hcp Al in P63/mmc, +5.4% shear strain between [0001] and [11-20]; GW (G0W0 from PBEsol); calculated band gap: 0.0 eV [measured: unstrained Al (phase not stated): band gap 0 eV (a metal, no gap)]
Ga₂SnTi₅O₂ in #38; HSE06; calculated band gap: 0.0 eV
cation-ordered rock-salt NbLi₃O₄; evGW@r²SCAN; calculated band gap: 7.0 eV
TiZr₂S₂Se₄ in #156; HSE03; calculated band gap: 0.4 eV